Simulation summary

r2SCAN meta-GGA run on Be2Cd2Se3Te (space group C2) finished: mean distance d_avg of the 4 nearest atoms from the Be site = 2.309 Å